Calculated properties

According to DFT (PBEsol), a neutral S vacancy defect (site 3 of 3) in Cd4S3Se (P3m1, #156) (32-atom supercell) has an average outward breathing displacement of the defect's nearest neighbours of -0.218 Å and a maximum host-atom displacement of 0.738 Å.
At the DFT (PBEsol) level, a neutral Ge vacancy defect in Si2CGe (P3m1, #156) (36-atom supercell) shows an average outward breathing displacement of the defect's nearest neighbours of -0.413 Å and a maximum host-atom displacement of 0.535 Å.
According to r2SCAN+D3(BJ), a neutral Ga-on-Te antisite (site 2 of 3) in Ga4Te3Se (P3m1, #156) (32-atom supercell) has an average outward breathing displacement of the defect's nearest neighbours of 0.028 Å and a maximum host-atom displacement of 0.072 Å.
At the DFT (PBE) level, a neutral Ge vacancy defect (next to 3 Pd and 6 Ti) in TiPdGe (P31m, #157) (27-atom supercell) shows an average outward breathing displacement of the defect's nearest neighbours of -0.061 Å and a maximum host-atom displacement of 0.632 Å.
According to DFT-LDA, a neutral Sn vacancy defect in SnSi4C5 (R3m, #160) (40-atom supercell) has an average outward breathing displacement of the defect's nearest neighbours of -0.033 Å and a maximum host-atom displacement of 0.158 Å.
According to PBE+D3(BJ), a neutral S-on-Se antisite in Hf2ZrS4Se2 (C2/m, #12) (27-atom supercell) has an average outward breathing displacement of the defect's nearest neighbours of -0.029 Å and a maximum host-atom displacement of 0.034 Å.
According to DFT (PBEsol), a neutral Al vacancy defect in In2GaAlSb4 (Pm, #6) (32-atom supercell) has an average outward breathing displacement of the defect's nearest neighbours of -0.404 Å and a maximum host-atom displacement of 0.513 Å.
At the DFT (PBE) level, a neutral Ti-on-Zr antisite in ZrTiSi2 (Pmn2_1, #31) (32-atom supercell) shows an average outward breathing displacement of the defect's nearest neighbours of -0.044 Å and a maximum host-atom displacement of 0.066 Å.
At the DFT (PBEsol) level, a neutral O vacancy defect (next to 1 Nb and 2 Ta) in TaNbO3 (Cm, #8) (30-atom supercell) shows an average outward breathing displacement of the defect's nearest neighbours of -0.052 Å and a maximum host-atom displacement of 0.068 Å.
According to DFT (PBE), a neutral Fe vacancy in ε-FeSi (P213) (32-atom cell) has an average outward breathing displacement of the defect's nearest neighbours of -0.040 Å and a maximum host-atom displacement of 0.216 Å.
At the DFT (PBE) level, a neutral S vacancy defect (next to 1 Al and 2 Ga) in GaAlS3 (P-1, #2) (30-atom supercell) shows an average outward breathing displacement of the defect's nearest neighbours of -0.155 Å and a maximum host-atom displacement of 0.516 Å.
At the DFT (PBE) level, a neutral N-on-C antisite in Ti2CN (P4/mmm, #123) (32-atom supercell) shows an average outward breathing displacement of the defect's nearest neighbours of 0.015 Å and a maximum host-atom displacement of 0.033 Å.
At the DFT (PBE) level, a neutral Al-on-P antisite in Al2NP (P3m1, #156) (36-atom supercell) shows an average outward breathing displacement of the defect's nearest neighbours of 0.030 Å and a maximum host-atom displacement of 0.455 Å.
At the PBE+D3(BJ) level, a neutral In vacancy defect (site 1 of 2) in InS (R3m, #160) (28-atom supercell) shows an average outward breathing displacement of the defect's nearest neighbours of 0.282 Å and a maximum host-atom displacement of 1.577 Å.
According to DFT (PBEsol), a neutral Al vacancy defect (site 3 of 3) in GaAlSb2 (P3m1, #156) (36-atom supercell) has an average outward breathing displacement of the defect's nearest neighbours of -0.331 Å and a maximum host-atom displacement of 0.385 Å.
At the DFT (PBEsol) level, a neutral Cd vacancy defect in CdZnO2 (P3m1, #156) (36-atom supercell) shows an average outward breathing displacement of the defect's nearest neighbours of 0.041 Å and a maximum host-atom displacement of 0.277 Å.
According to r2SCAN meta-GGA, a neutral As vacancy defect (next to 3 Al and 1 In) in InAlPAs (P3m1, #156) (36-atom supercell) has an average outward breathing displacement of the defect's nearest neighbours of -0.224 Å and a maximum host-atom displacement of 0.759 Å.
At the DFT-LDA level, a neutral Pt vacancy defect (6-fold site) in jacutingaite Pt2HgSe3 (36-atom supercell) shows an average outward breathing displacement of the defect's nearest neighbours of 0.130 Å and a maximum host-atom displacement of 0.132 Å.
According to DFT (PBEsol), a neutral In vacancy defect in InAlAsSb (P3m1, #156) (36-atom supercell) has an average outward breathing displacement of the defect's nearest neighbours of -0.347 Å and a maximum host-atom displacement of 0.383 Å.
At the DFT (PBEsol) level, a neutral Ga-on-In antisite (site 2 of 2) in Sc2In2GaN5 (R3m, #160) (30-atom supercell) shows an average outward breathing displacement of the defect's nearest neighbours of -0.097 Å and a maximum host-atom displacement of 0.106 Å.
At the r2SCAN meta-GGA level, a neutral Si-on-Nb antisite in NbSiC2 (P6_3mc, #186) (32-atom supercell) shows an average outward breathing displacement of the defect's nearest neighbours of -0.169 Å and a maximum host-atom displacement of 0.201 Å.
According to DFT (PBEsol), a neutral Y vacancy in YSc2N3 (P-3m1) (24-atom cell) has an average outward breathing displacement of the defect's nearest neighbours of 0.135 Å and a maximum host-atom displacement of 0.139 Å.
According to DFT (PBEsol), a neutral Se-on-S antisite in CdBe3SSe3 (R3m, #160) (32-atom supercell) has an average outward breathing displacement of the defect's nearest neighbours of 0.097 Å and a maximum host-atom displacement of 0.097 Å.
According to DFT (PBEsol), a neutral Al-on-In antisite (site 2 of 3) in In5AlSb6 (Pmm2, #25) (24-atom supercell) has an average outward breathing displacement of the defect's nearest neighbours of -0.118 Å and a maximum host-atom displacement of 0.122 Å.
At the DFT (PBEsol) level, a neutral Te vacancy in rock-salt GaTe (Fm-3m) (32-atom cell) shows an average outward breathing displacement of the defect's nearest neighbours of 0.092 Å and a maximum host-atom displacement of 0.092 Å.
At the DFT (PBE) level, a neutral Sb vacancy defect (next to 3 Al and 1 Ga) in GaAl2Sb3 (P3m1, #156) (24-atom supercell) shows an average outward breathing displacement of the defect's nearest neighbours of -0.133 Å and a maximum host-atom displacement of 0.823 Å.
According to DFT (PBEsol), a neutral Ti vacancy defect (site 4 of 4) in Ti2SiGe (P2_1/m, #11) (32-atom supercell) has an average outward breathing displacement of the defect's nearest neighbours of -0.083 Å and a maximum host-atom displacement of 0.160 Å.
At the r2SCAN meta-GGA level, a neutral P vacancy defect (site 2 of 2) in In2Al2P3As (Pmm2, #25) (32-atom supercell) shows an average outward breathing displacement of the defect's nearest neighbours of -0.121 Å and a maximum host-atom displacement of 0.462 Å.
At the DFT (PBEsol) level, a neutral Ge vacancy defect (site 3 of 3) in Ge3Si5 (R3m, #160) (32-atom supercell) shows an average outward breathing displacement of the defect's nearest neighbours of -0.200 Å and a maximum host-atom displacement of 0.304 Å.
At the DFT (PBEsol) level, a neutral Lu-on-La antisite (site 1 of 2) in La2YLuO6 (P3m1, #156) (30-atom supercell) shows an average outward breathing displacement of the defect's nearest neighbours of -0.151 Å and a maximum host-atom displacement of 0.288 Å.
At the DFT (PBEsol) level, a neutral Rh vacancy defect in MoRh (R-3m, #166) (in-plane biaxial strain of -1%, (0001) orientation (pseudocubic {111}), 32-atom simulation cell) shows an average outward breathing displacement of the defect's nearest neighbours of -0.021 Å and a maximum host-atom displacement of 0.030 Å.
At the DFT (PBE) level, a neutral Ca vacancy defect in rocksalt CaTe (32-atom supercell) shows an average outward breathing displacement of the defect's nearest neighbours of 0.038 Å and a maximum host-atom displacement of 0.048 Å.